Calculated properties

* Ta$_{2}$W$_{7}$ in #164: GGA-PBEsol mean density of states in a window of roughly ±0.2 eV centred on E$_{F}$ 0.346 states/eV per atom
* Ti$_{2}$PBi in #194: r²SCAN average volume per atom 18.8 A^3/atom